amorphous InGaZnO4 with a low mass density of 5.53 g cm⁻³, O atom (bonded to 1 Ga and 2 Zn; 3.05 Å from the defect) at interstitial H (charge +1; as a hydroxyl; nearest metals Ga at 2.4 Å, In at 2.7 Å, Ga at 2.8 Å, Zn at 2.9 Å and In at 3.5 Å)
functional: DFT (r2SCAN)
remark: not checked against measurements; a learned potential made the glass; without the cell's charged background, about 0.2 eV higher per unit of positive charge; with the core hole its sign may differ
initial-state O 1s binding energy relative to the average for oxygen in the defect-free film: 0.06 eV
initial-state ΔBE(O 1s) vs. the same atom without the defect: 0.42 eV